Calculated properties

According to r²SCAN+rVV10, an MFM capacitor at V = 0 (film: Pca21 Hf0.5Zr0.5O2 (001), both electrodes: VN (111) with N termination) (8 cation layers, ordered alloy, rock-salt VN strained to match the film, abrupt interfaces, single domain, polarization referenced to cubic fluorite) (remark: not checked against measurements) has a lower principal misfit strain in the electrode fitted to the film (+ tensile, − compressive) of 4.3 % and a higher principal epitaxial strain of the electrode on the film (tensile positive) of 4.5 %.
At the r²SCAN+rVV10 level, the short-circuited Pd(111)/Pca2_1-ZrO2(001)/Pd(111) heterostructure (single-domain slab with 8 cation planes, fcc palladium strained to fit it, atomically abrupt interfaces, polarization measured from the cubic fluorite structure) (remark: not checked against measurements) shows a lower principal misfit strain in the electrode fitted to the film (+ tensile, − compressive) of -4.4 % and a higher principal epitaxial strain of the electrode on the film (tensile positive) of 5.9 %.
At the r²SCAN+rVV10 level, the Cr(001)/P4mm-BaTiO3(001)/Cr(001) junction in short circuit (16 cation planes thick, ending in TiO2 below and BaO above, bcc Cr strained to fit the film, single domain) (remark: not checked against measurements) shows a lower principal misfit strain in the electrode fitted to the film (+ tensile, − compressive) of -0.6 % and a higher principal epitaxial strain of the electrode on the film (tensile positive) of -0.6 %.
At the r²SCAN+rVV10 level, a shorted thin-film capacitor of wurtzite-structured AlN(0001) with V-terminated VN(111) as top and bottom electrodes (single-domain film of 8 cation layers, sharp interfaces, rocksalt VN electrodes strained to the film lattice) (remark: not checked against measurements) shows a lower principal misfit strain in the electrode fitted to the film (+ tensile, − compressive) of -5.6 % and a higher principal epitaxial strain of the electrode on the film (tensile positive) of -5.6 %.
According to r²SCAN+rVV10, a metal–ferroelectric–metal stack (P4mm BaTiO3 (001) film, CoAl (001) electrodes with Co termination, short-circuited) (16 cation planes thick, ending in TiO2 below and BaO above, CsCl-type CoAl strained to fit the film, abrupt single-domain model) (remark: not checked against measurements) has a lower principal misfit strain in the electrode fitted to the film (+ tensile, − compressive) of -0.5 % and a higher principal epitaxial strain of the electrode on the film (tensile positive) of -0.5 %.
According to r²SCAN+rVV10, the short-circuited W(110)/Pca2_1-Hf0.5Zr0.5O2(001)/W(110) heterostructure (6-cation-layer monodomain ordered-alloy film, abrupt interfaces, body-centered cubic tungsten strained to match, cubic fluorite as the polarization reference) (remark: not checked against measurements) has a lower principal misfit strain in the electrode fitted to the film (+ tensile, − compressive) of 0.3 % and a higher principal epitaxial strain of the electrode on the film (tensile positive) of 2.1 %.
At the r²SCAN+rVV10 level, a shorted capacitor of wurtzite Al0.67Sc0.33N (0001) between Al(001) electrodes (8 cation planes thick, ordered alloy with zigzag chains of the rarer cation, fcc Al strained to fit the film, abrupt single-domain model) (remark: not checked against measurements) shows a lower principal misfit strain in the electrode fitted to the film (+ tensile, − compressive) of 0.0 % and a higher principal epitaxial strain of the electrode on the film (tensile positive) of 4.5 %.
According to r²SCAN+rVV10, a Pca2_1 Hf0.5Zr0.5O2(111) ferroelectric capacitor with Pd(111) electrodes under short-circuit boundary conditions (idealized single-domain stack with sharp interfaces, ordered alloy film of 6 cation planes, its in-plane lattice imposed on cubic close-packed Pd, polarization taken as the change from cubic fluorite) (remark: not checked against measurements) has a lower principal misfit strain in the electrode fitted to the film (+ tensile, − compressive) of -2.2 % and a higher principal epitaxial strain of the electrode on the film (tensile positive) of 0.4 %.
According to r²SCAN+rVV10, a shorted metal/GaN/metal structure ((0001)-oriented wurtzite film, Re(0001) electrodes) (8 cation planes thick, hcp Re strained to fit the film, abrupt single-domain model) (remark: not checked against measurements) has a lower principal misfit strain in the electrode fitted to the film (+ tensile, − compressive) of 0.0 % and a higher principal epitaxial strain of the electrode on the film (tensile positive) of 0.0 %.
At the r²SCAN+rVV10 level, an MFM capacitor at V = 0 (film: Pca21 ZrO2 (111), both electrodes: WN (0001) with N termination) (sharp-interface monodomain model, 6 cation planes, WN (NiAs prototype) strained to the film's in-plane cell, cubic fluorite reference for P) (remark: not checked against measurements) shows a lower principal misfit strain in the electrode fitted to the film (+ tensile, − compressive) of -4.1 % and a higher principal epitaxial strain of the electrode on the film (tensile positive) of -1.6 %.
At the r²SCAN+rVV10 level, the Mo(110)/wz-Al0.67Sc0.33N(0001)/Mo(110) heterostructure under short-circuit conditions (10 cation layers thick, ordered alloy with zigzag minority-cation chains, bcc Mo strained to match the film, abrupt interfaces, single domain) (remark: not checked against measurements) shows a lower principal misfit strain in the electrode fitted to the film (+ tensile, − compressive) of -4.3 % and a higher principal epitaxial strain of the electrode on the film (tensile positive) of 3.6 %.
According to r²SCAN+rVV10, the Ir(110)/wz-AlN(0001)/Ir(110) heterostructure under short-circuit conditions (single-domain film of 8 cation layers, abrupt interfaces, fcc-Ir coherently strained to the film) (remark: not checked against measurements) has a lower principal misfit strain in the electrode fitted to the film (+ tensile, − compressive) of -1.3 % and a higher principal epitaxial strain of the electrode on the film (tensile positive) of 0.8 %.